{"formula": "isokite (MgCaPO4F)", "xc": "r2SCAN", "static relative permittivity": 13.3}